Computed values

According to HSE03, Y3Co2Ga [P4/mmm] (at the lattice parameters of Sc3Co2Ga) (remark: without LO-TO splitting) has an ω_max(Γ) of 231 1/cm. At the r²SCAN level, FrLiMgTeSe [C222_1] shows a mean atomic volume of 32.1 Å3/atom.